First-principles data

HfRh4Zn2Ga (space group P4/mmm) was studied in PET-MAD-S 1.6 (machine-learned potential), where its lowest optical phonon at the zone centre (negative if imaginary) equals 106.5 cm⁻¹.